Computed values

r²SCAN+rVV10 gives a sheet of triclinic MoTe4Br (space group P-1, No. 2) (2 layers) a me* of 0.39 m0.